Calculated properties

the reaction W((CH3)3CN)2(N(CH3)2)* → W((CH3)3CN)2* + N(CH3)2* on W(110) was studied in harmonic transition-state theory on r2SCAN+rVV10//rev-vdW-DF2 (remark: the same calculation in rev-vdW-DF2 missed its lab check on barriers), where its log10 of the rate constant of the forward reaction in s⁻¹ at 200 °C equals 2.3, its log10 of the rate constant of the forward reaction in s⁻¹ at 300 °C equals 4.1, its log10 of the rate constant of the forward reaction in s⁻¹ at 400 °C equals 5.3 and its 300 °C reverse rate constant per site at unit coverages, log10(k/s⁻¹) equals -0.4.

Within harmonic transition-state theory on r2SCAN+rVV10//rev-vdW-DF2, the reaction SiH2Cl* → SiHCl* + H* on Ni-terminated δ-Ni2Si(100) (axes b < a < c) (remark: the same calculation in rev-vdW-DF2 missed its lab check on barriers) is found to have a log10 of the rate constant of the forward reaction in s⁻¹ at 200 °C of 10.1, a log10 of the rate constant of the forward reaction in s⁻¹ at 300 °C of 10.8, a log10 of the rate constant of the forward reaction in s⁻¹ at 400 °C of 11.3 and a 300 °C reverse rate constant per site at unit coverages, log10(k/s⁻¹) of 13.1.

H2(a) → 2 H(a) over Mo(321) predosed with Si to 16.2 atoms/nm² (lateral cell area: 1.11 nm²) was studied in harmonic transition-state theory on rev-vdW-DF2 (remark: this method missed its lab check on clean surfaces' barriers), where its log10 of the rate constant of the forward reaction in s⁻¹ at 200 °C equals 3.0, its log10 of the rate constant of the forward reaction in s⁻¹ at 300 °C equals 4.2, its log10 of the rate constant of the forward reaction in s⁻¹ at 400 °C equals 5.0, its 300 °C reverse rate constant per site at unit coverages, log10(k/s⁻¹) equals 5.1 and its log10 of the probability of reaction per surface impingement from the gas at 300 °C equals -7.4.

Within harmonic transition-state theory on rev-vdW-DF2, CH3N(ads) → CH3(ads) + N(ads) on the Ir(111) surface (remark: this method missed its lab check on barriers) is found to have a log10 of the rate constant of the forward reaction in s⁻¹ at 200 °C of -4.6, a log10 of the rate constant of the forward reaction in s⁻¹ at 300 °C of -1.5, a log10 of the rate constant of the forward reaction in s⁻¹ at 400 °C of 0.7 and a 300 °C reverse rate constant per site at unit coverages, log10(k/s⁻¹) of 0.2.

Ru(CO)(a) → Ru(a) + CO(a) on the (10-15) face of ruthenium was studied in harmonic transition-state theory on optB88-vdW//rev-vdW-DF2 (remark: the same calculation in rev-vdW-DF2 missed its lab check on barriers; an earlier saddle may be higher), where its log10 of the rate constant of the forward reaction in s⁻¹ at 200 °C equals 10.5, its log10 of the rate constant of the forward reaction in s⁻¹ at 300 °C equals 10.9, its log10 of the rate constant of the forward reaction in s⁻¹ at 400 °C equals 11.1 and its 300 °C reverse rate constant per site at unit coverages, log10(k/s⁻¹) equals 11.3.

Within harmonic transition-state theory on RPBE//rev-vdW-DF2, the cleavage of adsorbed SiHCl into adsorbed SiH and one Cl adatom on the Si-terminated (021) face of TiSi2 in the C49 structure (lattice constants ordered a < c < b) is found to have a log10 of the rate constant of the forward reaction in s⁻¹ at 200 °C of 9.4, a log10 of the rate constant of the forward reaction in s⁻¹ at 300 °C of 9.9, a log10 of the rate constant of the forward reaction in s⁻¹ at 400 °C of 10.3 and a 300 °C reverse rate constant per site at unit coverages, log10(k/s⁻¹) of 6.3.

Within harmonic transition-state theory on RPBE//rev-vdW-DF2, the reaction Al(iPr-amd)* → Al* + iPr-amd* on Al/Ni-terminated NiAl(110) (iPr-amd: N,N'-diisopropylacetamidinate) is found to have a log10 of the rate constant of the forward reaction in s⁻¹ at 200 °C of -20.2, a log10 of the rate constant of the forward reaction in s⁻¹ at 300 °C of -14.7, a log10 of the rate constant of the forward reaction in s⁻¹ at 400 °C of -10.8 and a 300 °C reverse rate constant per site at unit coverages, log10(k/s⁻¹) of 4.3.

Within harmonic transition-state theory on RPBE//rev-vdW-DF2, loss of one I atom from adsorbed MoO2I to the surface, forming MoO2* and I*, on Si-terminated MoSi2(112) in the tetragonal phase (remark: the surface itself rearranges) is found to have a log10 of the rate constant of the forward reaction in s⁻¹ at 200 °C of 12.0, a log10 of the rate constant of the forward reaction in s⁻¹ at 300 °C of 12.0, a log10 of the rate constant of the forward reaction in s⁻¹ at 400 °C of 12.1 and a 300 °C reverse rate constant per site at unit coverages, log10(k/s⁻¹) of 9.6.

the reaction SiH3Cl* → SiH3* + Cl* on Si-terminated ZrSi2(021) (axes c < a < b) was studied in harmonic transition-state theory on RPBE//rev-vdW-DF2 (remark: DFT didn't follow the whole path), where its log10 of the rate constant of the forward reaction in s⁻¹ at 200 °C equals 10.0, its log10 of the rate constant of the forward reaction in s⁻¹ at 300 °C equals 10.3, its log10 of the rate constant of the forward reaction in s⁻¹ at 400 °C equals 10.6, its 300 °C reverse rate constant per site at unit coverages, log10(k/s⁻¹) equals 0.0 and its log10 of the probability of reaction per surface impingement from the gas at 300 °C equals -6.3.

Within harmonic transition-state theory on rev-vdW-DF2, the surface reaction MoNF(ads) + H(ads) → MoN(ads) + HF(ads) on Mo/N-terminated β-Mo2N(001) (remark: this method missed its lab check on barriers; the saddle is only one stage's, and another may be higher; DFT didn't follow the whole path) is found to have a lg(kf/s⁻¹) at 200 °C, site-normalised, unit coverages of -10.8, a lg(kf/s⁻¹) at 300 °C, site-normalised, unit coverages of -6.5, a lg(kf/s⁻¹) at 400 °C, site-normalised, unit coverages of -3.6 and a 300 °C reverse rate constant per site at unit coverages, log10(k/s⁻¹) of 12.5.

Within harmonic transition-state theory on RPBE//rev-vdW-DF2, the reaction cyclo[C(CHCH3)CCHCHCH]* → cyclo[C(CHCH3)CCCHCH]* + H* on Si-terminated NiSi2(111) is found to have a log10 of the rate constant of the forward reaction in s⁻¹ at 200 °C of 0.0, a log10 of the rate constant of the forward reaction in s⁻¹ at 300 °C of 2.3, a log10 of the rate constant of the forward reaction in s⁻¹ at 400 °C of 3.9 and a 300 °C reverse rate constant per site at unit coverages, log10(k/s⁻¹) of 5.6.

Within harmonic transition-state theory on optB88-vdW//rev-vdW-DF2, the reaction cyclo[CH(SiI)CHCHCHCH]* → (Cp)* + SiI* on Sc/Si-terminated ScSi(010) (axes c < a < b) (remark: the same calculation in rev-vdW-DF2 missed its lab check on barriers; the path may rise further; a lower path, on which other bonds change too, may exist; the barrier may be far too high, as the path may not begin at the reactant's lowest pose; only an estimate, as no saddle converged) is found to have a log10 of the rate constant of the forward reaction in s⁻¹ at 200 °C of 4.3, a log10 of the rate constant of the forward reaction in s⁻¹ at 300 °C of 5.6 and a log10 of the rate constant of the forward reaction in s⁻¹ at 400 °C of 6.5.

Within harmonic transition-state theory on rev-vdW-DF2, the reaction CH3NHCH2CH2* → CH3NHCH2CH* + H* on Ni/Si-terminated NiSi(111) (remark: this method missed its lab check on barriers) is found to have a log10 of the rate constant of the forward reaction in s⁻¹ at 200 °C of -2.4, a log10 of the rate constant of the forward reaction in s⁻¹ at 300 °C of 0.3, a log10 of the rate constant of the forward reaction in s⁻¹ at 400 °C of 2.2 and a 300 °C reverse rate constant per site at unit coverages, log10(k/s⁻¹) of -2.3.

the elementary step Rh(CH3)(PF3)2* + * → Rh(PF3)2* + CH3* on Rh(111) was studied in harmonic transition-state theory on rev-vdW-DF2 (remark: this method missed its lab check on barriers; DFT didn't follow the whole path), where its log10 of the rate constant of the forward reaction in s⁻¹ at 200 °C equals 10.7, its log10 of the rate constant of the forward reaction in s⁻¹ at 300 °C equals 11.0, its log10 of the rate constant of the forward reaction in s⁻¹ at 400 °C equals 11.2 and its 300 °C reverse rate constant per site at unit coverages, log10(k/s⁻¹) equals 10.2.

IrCl3* + SiI3* → IrCl2* + SiClI3* on the Si-terminated IrSi(011) surface (b < a < c) was studied in harmonic transition-state theory on optB88-vdW//rev-vdW-DF2 (remark: the same calculation in rev-vdW-DF2 missed its lab check on barriers; a bond is so stretched that an adsorbate may be little more than its pieces; a lower path, on which other bonds change too, may exist; the barrier may be far too high, as the path may not begin at the reactant's lowest pose; further bonds break past the saddle), where its lg(kf/s⁻¹) at 200 °C, site-normalised, unit coverages equals 1.6, its lg(kf/s⁻¹) at 300 °C, site-normalised, unit coverages equals 3.6 and its lg(kf/s⁻¹) at 400 °C, site-normalised, unit coverages equals 4.9.

Within harmonic transition-state theory on RPBE//rev-vdW-DF2, CH3OH(a) → CH3O(a) + H(a) on the Al-terminated (110) face of Al3Ta is found to have a log10 of the rate constant of the forward reaction in s⁻¹ at 200 °C of 8.3, a log10 of the rate constant of the forward reaction in s⁻¹ at 300 °C of 9.1, a log10 of the rate constant of the forward reaction in s⁻¹ at 400 °C of 9.7, a 300 °C reverse rate constant per site at unit coverages, log10(k/s⁻¹) of 2.5 and a log10 of the probability of reaction per surface impingement from the gas at 300 °C of -4.9.